Calculated properties

Ca5ZnPb3 (P63/mcm), (11-20) surface, 9.4 Å film; HSE03; calculated E_gap: 0.0 eV